Calculated properties

Calculations on Ta3Mo3CN5 [P2] with r²SCAN yield an average nearest-neighbor distance around N (CN = 6) of 2.205 Å and an average nearest-neighbor distance around C (CN = 6) of 2.206 Å.